Relaxed structures from a DFT study of these cases:
- H2 adsorbed on a full inhibitor layer of butanoic acid (bound by nPrCOOH → C4H7O2* + ½ H2; 6.1 per nm²) on bare Cu(111)
- the reaction C4H7O2* + H2 → nPrCOOH + H* at a full inhibitor layer of butanoic acid (bound by nPrCOOH → C4H7O2* + ½ H2; 6.1 per nm²) on bare Cu(111)

They can include metastable forms and reference structures, such as a clean host or a free molecule. Learned potentials proposed many of the starting structures, and made any amorphous part.

A slab (C36Cu108H63O18), relaxed in r2SCAN+rVV10 with the first 54 atoms held:
225
Lattice="13.0813 0 0 -6.5407 11.3288 0 0 0 30" pbc="T T F"
Cu 2.907 0 6
Cu 7.267 0 6
Cu 11.628 0 6
Cu 0.727 1.259 6
Cu 5.087 1.259 6
Cu 9.448 1.259 6
Cu -1.454 2.518 6
Cu 2.907 2.518 6
Cu 7.267 2.518 6
Cu 0.727 3.776 6
Cu 5.087 3.776 6
Cu 9.448 3.776 6
Cu -1.454 5.035 6
Cu 2.907 5.035 6
Cu 7.267 5.035 6
Cu -3.634 6.294 6
Cu 0.727 6.294 6
Cu 5.087 6.294 6
Cu -1.454 7.553 6
Cu 2.907 7.553 6
Cu 7.267 7.553 6
Cu -3.634 8.811 6
Cu 0.727 8.811 6
Cu 5.087 8.811 6
Cu -5.814 10.07 6
Cu -1.453 10.07 6
Cu 2.907 10.07 6
Cu 1.454 0 8.056
Cu 5.814 0 8.056
Cu 10.174 0 8.056
Cu -0.727 1.259 8.056
Cu 3.634 1.259 8.056
Cu 7.994 1.259 8.056
Cu 1.454 2.518 8.056
Cu 5.814 2.518 8.056
Cu 10.174 2.518 8.056
Cu -0.727 3.776 8.056
Cu 3.634 3.776 8.056
Cu 7.994 3.776 8.056
Cu -2.907 5.035 8.056
Cu 1.454 5.035 8.056
Cu 5.814 5.035 8.056
Cu -0.727 6.294 8.056
Cu 3.634 6.294 8.056
Cu 7.994 6.294 8.056
Cu -2.907 7.553 8.056
Cu 1.454 7.553 8.056
Cu 5.814 7.553 8.056
Cu -5.087 8.811 8.056
Cu -0.727 8.811 8.056
Cu 3.634 8.811 8.056
Cu -2.907 10.07 8.056
Cu 1.454 10.07 8.056
Cu 5.814 10.07 8.056
Cu 6.525 1.23 10.107
Cu 10.868 1.238 10.083
Cu 2.173 1.251 10.11
Cu 0.003 2.516 10.073
Cu 4.339 2.506 10.14
Cu 8.724 2.519 10.093
Cu 6.515 3.772 10.095
Cu 10.905 3.754 10.087
Cu -0.004 5.033 10.143
Cu 4.335 4.989 10.122
Cu 8.712 5.027 10.125
Cu -2.189 6.283 10.106
Cu 2.178 6.287 10.142
Cu 6.555 6.271 10.115
Cu 0.002 7.529 10.094
Cu 4.351 7.512 10.073
Cu 8.706 7.545 10.143
Cu -2.208 8.795 10.078
Cu 2.193 8.789 10.108
Cu 6.54 8.79 10.1
Cu 4.334 10.044 10.086
Cu -4.388 10.063 10.136
Cu 0.01 10.074 10.106
Cu -2.187 11.293 10.08
Cu 6.53 11.297 10.086
Cu 2.165 3.76 10.161
Cu 2.163 11.31 10.155
Cu 7.257 2.492 12.041
Cu 11.625 2.453 12.049
Cu 0.716 1.205 12.067
Cu 5.093 1.213 12.102
Cu 9.468 3.754 12.126
Cu -1.476 5.011 12.129
Cu 5.086 6.238 12.06
Cu -1.451 7.525 12.084
Cu -3.668 8.839 12.147
Cu 0.781 8.814 12.068
Cu 5.077 8.767 12.051
Cu -1.413 10.014 12.067
Cu -3.64 11.312 12.11
Cu 5.028 11.262 12.057
Cu 9.422 1.271 12.153
Cu 2.838 2.499 12.22
Cu 5.082 3.722 12.208
Cu 0.677 3.777 12.17
Cu 2.907 5.021 12.176
Cu 7.27 4.983 12.161
Cu -3.644 6.331 12.151
Cu 0.715 6.318 12.194
Cu 7.208 7.518 12.173
Cu 2.937 7.55 12.176
Cu 2.89 10.069 12.2
Cu 7.199 10.062 12.2
Cu 7.248 0.001 12.276
O -0.584 1.56 13.712
O 4.137 0.424 13.766
O -1.189 8.725 13.765
O 10.571 4.268 13.878
O 3.757 7.861 14.006
O 9.187 1.558 14.072
O 7.366 4.577 14.091
O 2.775 5.152 14.105
O -3.404 6.3 14.129
O 7.03 7.669 14.118
O -3.367 9.049 14.121
O 0.381 3.522 14.15
O 5.339 3.62 14.186
O 0.874 6.351 14.163
O 7.032 9.915 14.191
O 3.173 10.014 14.189
O 7.294 0.366 14.296
O 2.805 2.144 14.256
C -0.047 2.412 14.518
C -2.209 8.846 14.536
C 3.618 1.265 14.597
C -2.984 5.218 14.594
C 6.383 4.085 14.716
C 1.821 5.708 14.707
C 7.171 8.773 14.716
C 3.654 8.949 14.653
C 8.291 0.981 14.759
H 11.457 0.671 15.949
H 0.762 1.133 15.928
H 5.097 1.708 15.915
C 0.066 1.974 15.943
C 4.148 1.168 15.996
H -0.009 7.871 15.954
C -1.973 8.71 16.012
H -0.033 9.602 15.997
C 10.1 5.03 16.084
H 7.459 5.98 16.15
C 4.166 8.957 16.069
H 4.431 0.132 16.189
C 6.503 4.08 16.223
H -0.957 4.339 16.18
C 1.787 5.553 16.207
H 8.422 8.014 16.203
H 4.806 8.084 16.194
C 7.554 8.678 16.176
H 4.777 9.855 16.206
C 8.54 1.051 16.254
H 11.074 2.319 16.341
H 9.663 4.052 16.303
H -2.458 7.773 16.308
H -4.438 10.503 16.29
H 9.37 0.355 16.417
H 1.222 4.631 16.381
H 3.698 4.627 16.379
H -1.113 6.055 16.369
C -0.514 8.718 16.424
C 11.81 1.533 16.522
H 8.963 2.037 16.461
H 0.519 2.767 16.538
H 7.377 3.474 16.478
H 9.469 5.795 16.537
H -2.539 9.496 16.519
H 5.788 6.059 16.628
H 3.724 6.344 16.647
H 1.195 6.358 16.647
H 5.622 3.614 16.666
C -1.568 5.105 16.655
H 6.762 8.148 16.71
C 6.71 5.488 16.769
C -5.23 9.996 16.849
H -6.111 10.634 16.764
H 3.003 2.759 16.856
C 3.151 5.441 16.86
H 2.426 8.053 16.947
H 2.407 9.795 16.992
H 0.435 11.105 16.99
H 6.61 1.474 17.082
C 3.305 1.745 17.119
C 3.057 8.927 17.117
C 7.41 0.749 17.216
H 2.385 1.168 17.218
C -0.384 8.682 17.94
C 11.889 1.228 18.01
H 12.54 0.376 18.219
C -1.571 4.949 18.167
C 7.115 5.485 18.234
H 0.656 8.703 18.266
C -4.849 9.821 18.312
H 10.901 1 18.419
H 4.921 2.377 18.44
H 8.06 4.953 18.377
C 3.032 5.232 18.361
H -0.843 7.779 18.352
H -3.974 9.173 18.42
H -0.888 9.54 18.397
C 4.046 1.722 18.451
H -2.032 4.003 18.462
C 3.643 8.888 18.521
H -0.795 2.081 18.564
H 2.464 4.324 18.586
H -0.556 4.973 18.574
H -2.141 5.752 18.644
H 7.246 6.501 18.615
H 4.396 0.713 18.685
C 7.882 0.792 18.663
H 4.279 8.008 18.651
H 4.258 9.772 18.712
H 4.009 5.14 18.84
H 2.508 6.069 18.833
H -4.616 10.775 18.791
H 8.658 0.045 18.851
H 8.303 1.772 18.91
H 6.365 4.991 18.857
H 7.415 9.36 18.874
H 3.402 2.049 19.269
H 2.865 8.851 19.286
H 7.061 0.6 19.356

A slab (C36Cu108H65O18), relaxed in r2SCAN+rVV10 with the first 54 atoms held:
227
Lattice="13.0813 0 0 -6.5407 11.3288 0 0 0 30" pbc="T T F"
Cu 2.907 0 6
Cu 7.267 0 6
Cu 11.628 0 6
Cu 0.727 1.259 6
Cu 5.087 1.259 6
Cu 9.448 1.259 6
Cu -1.454 2.518 6
Cu 2.907 2.518 6
Cu 7.267 2.518 6
Cu 0.727 3.776 6
Cu 5.087 3.776 6
Cu 9.448 3.776 6
Cu -1.454 5.035 6
Cu 2.907 5.035 6
Cu 7.267 5.035 6
Cu -3.634 6.294 6
Cu 0.727 6.294 6
Cu 5.087 6.294 6
Cu -1.454 7.553 6
Cu 2.907 7.553 6
Cu 7.267 7.553 6
Cu -3.634 8.811 6
Cu 0.727 8.811 6
Cu 5.087 8.811 6
Cu -5.814 10.07 6
Cu -1.453 10.07 6
Cu 2.907 10.07 6
Cu 1.454 0 8.056
Cu 5.814 0 8.056
Cu 10.174 0 8.056
Cu -0.727 1.259 8.056
Cu 3.634 1.259 8.056
Cu 7.994 1.259 8.056
Cu 1.454 2.518 8.056
Cu 5.814 2.518 8.056
Cu 10.174 2.518 8.056
Cu -0.727 3.776 8.056
Cu 3.634 3.776 8.056
Cu 7.994 3.776 8.056
Cu -2.907 5.035 8.056
Cu 1.454 5.035 8.056
Cu 5.814 5.035 8.056
Cu -0.727 6.294 8.056
Cu 3.634 6.294 8.056
Cu 7.994 6.294 8.056
Cu -2.907 7.553 8.056
Cu 1.454 7.553 8.056
Cu 5.814 7.553 8.056
Cu -5.087 8.811 8.056
Cu -0.727 8.811 8.056
Cu 3.634 8.811 8.056
Cu -2.907 10.07 8.056
Cu 1.454 10.07 8.056
Cu 5.814 10.07 8.056
Cu 6.526 1.229 10.106
Cu 10.866 1.236 10.085
Cu 2.176 1.251 10.106
Cu 0.004 2.515 10.069
Cu 4.341 2.507 10.137
Cu 8.724 2.522 10.089
Cu 6.517 3.774 10.094
Cu 10.904 3.755 10.083
Cu -0.003 5.029 10.14
Cu 4.344 4.998 10.15
Cu 8.709 5.032 10.122
Cu -2.188 6.283 10.105
Cu 2.176 6.291 10.15
Cu 6.537 6.274 10.141
Cu 0.005 7.528 10.095
Cu 4.343 7.503 10.105
Cu 8.707 7.544 10.141
Cu -2.206 8.794 10.076
Cu 2.197 8.793 10.109
Cu 6.55 8.793 10.087
Cu -4.382 10.063 10.136
Cu 0.013 10.072 10.104
Cu 4.342 10.055 10.069
Cu -2.184 11.293 10.078
Cu 2.162 11.315 10.145
Cu 6.53 11.295 10.088
Cu 2.169 3.759 10.154
Cu 7.259 2.488 12.039
Cu 11.618 2.456 12.042
Cu 5.086 8.79 12.013
Cu 0.724 1.208 12.058
Cu 5.104 1.203 12.102
Cu 9.464 3.758 12.12
Cu -1.483 5.006 12.126
Cu -1.452 7.525 12.08
Cu -3.655 8.841 12.149
Cu 0.777 8.812 12.069
Cu -1.411 10.012 12.066
Cu -3.63 11.315 12.108
Cu 5.043 11.273 12.071
Cu 9.413 1.28 12.151
Cu 2.843 2.498 12.218
Cu 5.086 3.703 12.199
Cu 0.67 3.761 12.165
Cu 2.881 5.018 12.162
Cu 7.275 4.981 12.154
Cu -3.646 6.334 12.151
Cu 0.693 6.303 12.193
Cu 5.064 6.263 12.155
Cu 7.22 7.547 12.165
Cu 2.908 7.582 12.223
Cu 2.914 10.08 12.16
Cu 7.218 10.074 12.203
Cu 0.718 11.315 12.269
O -0.624 1.529 13.697
O 4.145 0.419 13.765
O -1.165 8.726 13.764
O 10.581 4.263 13.871
H 4.716 6.057 14.026
H 5.404 6.407 14.017
O 9.119 1.591 14.069
O 0.375 3.47 14.14
O 7.356 4.597 14.093
O 2.727 5.121 14.089
O -3.399 6.292 14.129
O 7.078 7.722 14.114
O -3.342 9.04 14.126
O 3.504 10.137 14.076
O 5.389 3.524 14.179
O 0.778 6.236 14.163
O 3.144 7.931 14.203
O 7.1 9.963 14.209
O 7.339 0.238 14.299
O 2.811 2.137 14.258
C -0.067 2.367 14.506
C -2.184 8.834 14.538
C 3.617 1.254 14.598
C -2.979 5.209 14.59
C 6.406 4.041 14.715
C 1.757 5.647 14.701
C 7.217 8.821 14.728
C 3.538 9.027 14.683
C 8.284 0.932 14.76
H 11.425 0.646 15.936
H 0.735 1.072 15.906
H 5.097 1.647 15.932
C 0.051 1.923 15.928
C 4.132 1.136 16.003
H 0.005 7.818 15.951
C -1.951 8.674 16.012
H -0.004 9.547 16.017
C 10.097 5.009 16.078
H 4.774 8.13 16.126
C 4.12 9.003 16.075
H 4.383 0.091 16.193
C 6.524 4.034 16.223
H -0.968 4.298 16.186
C 1.768 5.511 16.202
H 7.444 5.956 16.162
H 8.418 8.007 16.227
C 7.565 8.69 16.194
H 4.73 9.897 16.221
C 8.543 0.991 16.254
H 11.066 2.299 16.33
H 9.648 4.032 16.285
H 3.694 4.604 16.327
H -2.446 7.736 16.292
H 9.363 0.281 16.41
H 1.216 4.589 16.411
H -1.11 6.014 16.387
C -0.494 8.663 16.431
H -4.406 10.497 16.353
C 11.79 1.501 16.51
H 8.981 1.968 16.465
H 0.519 2.711 16.519
H 7.405 3.436 16.475
H 9.468 5.775 16.533
H -2.513 9.456 16.53
H 1.187 6.321 16.646
H 3.708 6.329 16.559
H 5.65 3.553 16.662
C -1.577 5.066 16.661
H 5.781 5.996 16.678
H 6.748 8.166 16.697
C 3.154 5.422 16.81
C 6.716 5.439 16.786
H -6.08 10.638 16.821
H 3.02 2.753 16.859
C -5.207 9.989 16.897
H 2.455 8.006 16.989
H 0.426 11.06 16.998
H 6.618 1.432 17.082
C 3.3 1.732 17.123
H 2.385 9.742 17.122
C 7.411 0.7 17.219
H 2.366 1.176 17.222
C 3.067 8.89 17.173
C -0.376 8.608 17.947
C 11.864 1.197 17.999
H 12.505 0.339 18.212
C -1.594 4.899 18.172
C 7.15 5.421 18.243
C 3.09 5.237 18.318
H -0.852 7.707 18.345
H 0.662 8.608 18.282
H 10.874 0.979 18.407
H 4.928 2.333 18.444
H 8.106 4.903 18.36
H -0.87 9.468 18.41
C -4.835 9.781 18.358
C 4.04 1.695 18.455
H -2.067 3.955 18.456
C 3.718 8.815 18.547
H -3.962 9.129 18.456
H -0.811 2.047 18.553
H 2.546 4.324 18.577
H -0.583 4.909 18.588
H -2.16 5.703 18.65
H 7.27 6.434 18.637
H 4.382 7.948 18.614
H 4.372 0.679 18.689
C 7.883 0.748 18.667
H 4.317 9.708 18.744
H 4.085 5.168 18.764
H 2.57 6.072 18.795
H 8.656 0 18.86
H 8.306 1.728 18.909
H 6.421 4.904 18.873
H 7.425 9.311 18.906
H -4.602 10.725 18.856
H 3.403 2.033 19.274
H 2.975 8.727 19.343
H 7.059 0.562 19.359

A slab (C36Cu108H65O18), relaxed in r2SCAN+rVV10 with the first 54 atoms held:
227
Lattice="13.0813 0 0 -6.5407 11.3288 0 0 0 30" pbc="T T F"
Cu 2.907 0 6
Cu 7.267 0 6
Cu 11.628 0 6
Cu 0.727 1.259 6
Cu 5.087 1.259 6
Cu 9.448 1.259 6
Cu -1.454 2.518 6
Cu 2.907 2.518 6
Cu 7.267 2.518 6
Cu 0.727 3.776 6
Cu 5.087 3.776 6
Cu 9.448 3.776 6
Cu -1.454 5.035 6
Cu 2.907 5.035 6
Cu 7.267 5.035 6
Cu -3.634 6.294 6
Cu 0.727 6.294 6
Cu 5.087 6.294 6
Cu -1.454 7.553 6
Cu 2.907 7.553 6
Cu 7.267 7.553 6
Cu -3.634 8.811 6
Cu 0.727 8.811 6
Cu 5.087 8.811 6
Cu -5.814 10.07 6
Cu -1.453 10.07 6
Cu 2.907 10.07 6
Cu 1.454 0 8.056
Cu 5.814 0 8.056
Cu 10.174 0 8.056
Cu -0.727 1.259 8.056
Cu 3.634 1.259 8.056
Cu 7.994 1.259 8.056
Cu 1.454 2.518 8.056
Cu 5.814 2.518 8.056
Cu 10.174 2.518 8.056
Cu -0.727 3.776 8.056
Cu 3.634 3.776 8.056
Cu 7.994 3.776 8.056
Cu -2.907 5.035 8.056
Cu 1.454 5.035 8.056
Cu 5.814 5.035 8.056
Cu -0.727 6.294 8.056
Cu 3.634 6.294 8.056
Cu 7.994 6.294 8.056
Cu -2.907 7.553 8.056
Cu 1.454 7.553 8.056
Cu 5.814 7.553 8.056
Cu -5.087 8.811 8.056
Cu -0.727 8.811 8.056
Cu 3.634 8.811 8.056
Cu -2.907 10.07 8.056
Cu 1.454 10.07 8.056
Cu 5.814 10.07 8.056
Cu 6.529 1.243 10.139
Cu 10.881 1.241 10.058
Cu 2.177 1.25 10.108
Cu 0.007 2.521 10.067
Cu 4.344 2.507 10.148
Cu 8.694 2.519 10.145
Cu 10.875 3.757 10.079
Cu 0.011 5.03 10.105
Cu 4.333 4.991 10.122
Cu -2.207 6.295 10.088
Cu 6.547 6.272 10.114
Cu -0.005 7.528 10.086
Cu 4.343 7.516 10.082
Cu -2.213 8.796 10.073
Cu 2.194 8.788 10.111
Cu 6.555 8.791 10.089
Cu -4.375 10.06 10.135
Cu 0.004 10.063 10.087
Cu 4.344 10.051 10.065
Cu -2.178 11.3 10.085
Cu 2.161 11.309 10.135
Cu 6.544 11.301 10.077
Cu 6.522 3.75 10.156
Cu 2.167 3.763 10.164
Cu 8.697 5.019 10.15
Cu 2.181 6.293 10.152
Cu 8.702 7.53 10.164
Cu 11.614 2.502 12.022
Cu -1.472 5.04 12.038
Cu 5.096 8.78 12.02
Cu 5.068 11.268 12.03
Cu 0.709 1.228 12.066
Cu 5.072 1.209 12.125
Cu 9.47 1.24 12.108
Cu 5.058 6.267 12.065
Cu -1.461 7.529 12.081
Cu -3.668 8.816 12.15
Cu 0.781 8.786 12.06
Cu -1.426 10.009 12.06
Cu -3.636 11.31 12.118
Cu 7.249 2.449 12.207
Cu 2.812 2.508 12.209
Cu 5.033 3.744 12.208
Cu 0.648 3.793 12.178
Cu 9.468 3.762 12.179
Cu 2.871 5.037 12.193
Cu 7.232 5.016 12.175
Cu -3.627 6.287 12.188
Cu 0.691 6.318 12.171
Cu 7.21 7.541 12.194
Cu 2.94 7.565 12.23
Cu 2.927 10.059 12.162
Cu 7.226 10.083 12.185
Cu 0.714 11.258 12.198
O -0.635 1.558 13.696
O 4.084 0.462 13.811
O -1.185 8.746 13.76
H 9.895 0.902 13.91
H 9.776 1.666 13.908
O 9.849 3.894 14.137
O 7.054 5 14.112
O 2.621 5.135 14.111
O -3.291 6.138 14.128
O 0.738 6.359 14.134
O 6.947 7.81 14.127
O -3.373 8.981 14.115
O 3.465 10.089 14.094
O 2.689 2.153 14.232
O 7.354 2.155 14.166
O 0.205 3.566 14.163
O 5.138 3.836 14.175
O 3.381 7.853 14.174
O 7.107 10.048 14.181
O 0.736 11.251 14.205
C -0.18 2.437 14.522
C -2.205 8.844 14.532
C 3.528 1.313 14.606
C 7.507 1.041 14.74
C 6.136 4.384 14.717
C 9.823 5.021 14.712
C 1.674 5.718 14.696
C 7.162 8.907 14.718
C 3.617 8.98 14.686
H 4.957 1.893 15.933
H 11.304 0.662 15.953
H 0.598 1.186 15.969
C 4.045 1.291 16.015
C -0.114 2.013 15.954
H 0.006 7.981 15.979
C -1.973 8.777 16.013
H -0.049 9.71 16.025
H 8.874 0.282 16.147
C 8.122 1.075 16.13
C 4.135 9.003 16.101
H 4.38 0.278 16.247
H 8.65 2.027 16.216
C 6.289 4.29 16.218
C 9.908 5.044 16.216
C 1.635 5.601 16.198
H 4.76 8.118 16.225
H 8.388 8.112 16.204
C 7.531 8.792 16.18
H 4.76 9.89 16.234
H 10.87 2.312 16.32
H -1.147 4.343 16.258
H -1.283 6.071 16.266
H 7.299 6.152 16.29
H -2.456 7.851 16.35
H -4.439 10.602 16.311
H 7.156 3.641 16.38
H 1.066 4.687 16.4
H 3.54 4.674 16.398
C -0.52 8.817 16.444
C 11.627 1.546 16.511
H -2.551 9.583 16.474
H 0.305 2.82 16.557
H 5.416 3.799 16.649
H 9.461 4.13 16.616
H 9.333 5.896 16.586
H 1.048 6.422 16.614
H 3.574 6.398 16.595
C -1.725 5.162 16.683
H 6.727 8.272 16.703
H 2.798 2.841 16.809
C 3 5.506 16.849
H 5.639 6.242 16.81
H -6.105 10.742 16.811
C 6.545 5.634 16.879
C -5.229 10.094 16.871
H 2.379 8.125 16.975
H 2.4 9.866 17.05
C 3.147 1.851 17.106
H 2.257 1.229 17.197
C 3.032 8.981 17.155
H 0.061 11.319 17.211
C 7.17 0.915 17.312
H 6.444 1.727 17.301
C 11.71 1.258 18.003
C -0.41 8.779 17.962
H 12.429 0.465 18.223
C -1.63 5.155 18.201
C 6.972 5.502 18.332
H 0.623 8.857 18.302
C -4.834 9.889 18.327
H 10.742 0.951 18.402
H 7.899 4.929 18.419
C 2.886 5.353 18.358
H -0.822 7.85 18.363
H -3.958 9.239 18.412
H -0.968 9.604 18.419
C 3.852 1.9 18.456
H 4.678 2.616 18.458
H -0.594 5.234 18.54
C 7.901 0.933 18.646
H -1.05 2.146 18.554
H -2.051 4.234 18.613
H 2.323 4.452 18.617
H -2.191 5.989 18.634
C 3.625 8.912 18.555
H 8.604 0.101 18.729
H 4.266 0.921 18.717
H 4.237 8.013 18.672
H 8.466 1.861 18.772
H 3.865 5.283 18.837
H 2.359 6.204 18.8
H 7.142 6.48 18.789
H 4.266 9.777 18.75
H -4.597 10.834 18.822
H 6.214 4.986 18.928
H 7.435 9.416 18.886
H 3.164 2.192 19.251
H 2.851 8.889 19.325
H 7.197 0.857 19.478

A slab (C36Cu108H63O18), relaxed in r2SCAN+rVV10 with the first 54 atoms held:
225
Lattice="13.0813 0 0 -6.5407 11.3288 0 0 0 30" pbc="T T F"
Cu 2.907 0 6
Cu 7.267 0 6
Cu 11.628 0 6
Cu 0.727 1.259 6
Cu 5.087 1.259 6
Cu 9.448 1.259 6
Cu -1.454 2.518 6
Cu 2.907 2.518 6
Cu 7.267 2.518 6
Cu 0.727 3.776 6
Cu 5.087 3.776 6
Cu 9.448 3.776 6
Cu -1.454 5.035 6
Cu 2.907 5.035 6
Cu 7.267 5.035 6
Cu -3.634 6.294 6
Cu 0.727 6.294 6
Cu 5.087 6.294 6
Cu -1.454 7.553 6
Cu 2.907 7.553 6
Cu 7.267 7.553 6
Cu -3.634 8.811 6
Cu 0.727 8.811 6
Cu 5.087 8.811 6
Cu -5.814 10.07 6
Cu -1.453 10.07 6
Cu 2.907 10.07 6
Cu 1.454 0 8.056
Cu 5.814 0 8.056
Cu 10.174 0 8.056
Cu -0.727 1.259 8.056
Cu 3.634 1.259 8.056
Cu 7.994 1.259 8.056
Cu 1.454 2.518 8.056
Cu 5.814 2.518 8.056
Cu 10.174 2.518 8.056
Cu -0.727 3.776 8.056
Cu 3.634 3.776 8.056
Cu 7.994 3.776 8.056
Cu -2.907 5.035 8.056
Cu 1.454 5.035 8.056
Cu 5.814 5.035 8.056
Cu -0.727 6.294 8.056
Cu 3.634 6.294 8.056
Cu 7.994 6.294 8.056
Cu -2.907 7.553 8.056
Cu 1.454 7.553 8.056
Cu 5.814 7.553 8.056
Cu -5.087 8.811 8.056
Cu -0.727 8.811 8.056
Cu 3.634 8.811 8.056
Cu -2.907 10.07 8.056
Cu 1.454 10.07 8.056
Cu 5.814 10.07 8.056
Cu 10.883 1.249 10.079
Cu 2.167 1.251 10.118
Cu 6.519 1.273 10.109
Cu -0.002 2.52 10.082
Cu 4.335 2.507 10.147
Cu 10.879 3.748 10.103
Cu 0.01 5.031 10.099
Cu 4.341 4.986 10.119
Cu -2.201 6.296 10.088
Cu 2.185 6.279 10.127
Cu 6.562 6.27 10.113
Cu -0.01 7.525 10.088
Cu 4.365 7.513 10.071
Cu -2.219 8.796 10.078
Cu 2.182 8.784 10.086
Cu 6.531 8.789 10.124
Cu 4.338 10.032 10.099
Cu -4.389 10.061 10.134
Cu -0.009 10.054 10.057
Cu -2.19 11.3 10.081
Cu 2.189 11.318 10.09
Cu 6.534 11.305 10.085
Cu 8.7 2.522 10.166
Cu 6.532 3.746 10.161
Cu 2.169 3.761 10.168
Cu 8.713 5.013 10.15
Cu 8.7 7.535 10.154
Cu -1.454 5.043 12.044
Cu 5.096 6.234 12.047
Cu 0.702 11.297 12.043
Cu 5.033 11.259 12.045
Cu 0.697 1.228 12.087
Cu 5.08 1.197 12.116
Cu 9.457 1.221 12.129
Cu 11.622 2.483 12.085
Cu -1.457 7.538 12.095
Cu 2.932 7.539 12.12
Cu -3.668 8.831 12.142
Cu 0.759 8.813 12.053
Cu 5.063 8.774 12.112
Cu -1.406 10.021 12.063
Cu -3.646 11.315 12.122
Cu 2.822 2.508 12.219
Cu 5.06 3.722 12.207
Cu 0.669 3.818 12.158
Cu 9.49 3.759 12.226
Cu 2.902 5.039 12.205
Cu 7.264 4.986 12.163
Cu -3.614 6.293 12.166
Cu 0.716 6.339 12.16
Cu 7.225 7.53 12.197
Cu 2.838 10.071 12.173
Cu 7.201 10.083 12.186
Cu 7.263 2.419 12.269
O 4.126 0.459 13.811
O -0.515 1.659 13.764
O 4.005 8.055 13.845
O -1.215 8.74 13.785
O 9.527 1.206 14.066
O 0.325 3.691 14.14
O 7.144 4.924 14.096
O 2.773 5.308 14.145
O -3.239 6.234 14.095
O 0.882 6.523 14.116
O 7.103 7.772 14.138
O -3.4 9.052 14.105
O 2.778 2.183 14.247
O 5.216 3.782 14.172
O 9.887 3.991 14.183
O 2.637 9.785 14.206
O 7.019 10.016 14.166
O 7.388 1.856 14.251
C -0.024 2.56 14.539
C -2.241 8.898 14.538
C 3.611 1.332 14.611
C 3.497 8.967 14.594
C 8.497 1.486 14.736
C 6.21 4.339 14.709
C 9.88 5.135 14.715
C 1.809 5.89 14.705
C 7.177 8.889 14.718
H 5.101 1.888 15.865
H -0.144 9.92 15.932
H 0.835 1.35 15.987
C 4.176 1.319 16.002
C 0.132 2.183 15.977
C -2.018 8.898 16.022
C 4.048 9.069 15.989
H 4.699 9.954 15.986
H 11.56 0.844 16.122
H 0.003 8.201 16.054
H 4.496 0.303 16.242
C 8.677 1.415 16.237
C 6.338 4.326 16.212
C 9.995 5.223 16.216
C 1.711 5.793 16.207
H -1.188 6.235 16.17
H 7.358 6.185 16.193
H 4.689 8.205 16.16
C 7.497 8.846 16.197
H -1.064 4.507 16.264
H -4.715 8.19 16.29
H -4.547 10.707 16.271
H 9.493 0.718 16.427
H 11.137 2.509 16.377
H 7.21 3.704 16.435
H 1.098 4.903 16.383
H -2.436 7.958 16.397
C -0.568 9.048 16.44
H 9.065 2.4 16.519
H 0.591 3.009 16.522
H 3.594 4.84 16.489
H -2.644 9.684 16.451
C 11.897 1.761 16.611
C -1.628 5.357 16.649
H 9.428 6.09 16.561
H 5.678 6.32 16.616
H 1.127 6.634 16.585
H 5.463 3.853 16.657
H 9.555 4.332 16.67
H 6.684 8.33 16.713
H 7.096 0.099 16.846
H 3.017 2.922 16.819
C 6.573 5.715 16.782
H 3.625 6.555 16.787
C -5.322 10.186 16.844
H -6.221 10.8 16.76
H 6.678 1.786 16.924
C 3.028 5.655 16.942
H 2.396 10.086 16.907
H 2.323 8.349 17.043
C 7.484 1.082 17.111
C 3.339 1.922 17.115
C 3.006 9.2 17.089
H 2.43 1.335 17.248
C -0.445 9.174 17.951
C 12.01 1.587 18.118
C -1.508 5.438 18.163
C 6.928 5.689 18.26
H 0.589 9.306 18.271
C -4.919 10.039 18.305
H -1.014 10.033 18.319
H -0.375 0.788 18.382
C 4.092 1.957 18.44
H 4.971 2.604 18.394
H 7.848 5.123 18.431
C 2.813 5.428 18.431
H -4.024 9.419 18.408
H -0.469 5.541 18.482
H -0.838 8.285 18.451
C 3.667 9.26 18.459
H 4.344 10.117 18.53
C 7.861 1.116 18.585
H 11.041 1.347 18.563
H -0.708 2.504 18.588
H -1.918 4.54 18.633
H 2.218 4.527 18.606
H -2.067 6.293 18.556
H 4.255 8.357 18.647
H 4.437 0.957 18.718
H 7.082 6.698 18.653
H 8.662 0.405 18.806
H -4.707 11.004 18.772
H 8.216 2.11 18.874
H 6.14 5.218 18.854
H 2.277 6.269 18.882
H 7.366 9.56 18.882
H 3.758 5.312 18.966
H 7.01 0.869 19.223
H 3.454 2.323 19.247
H 2.931 9.347 19.261
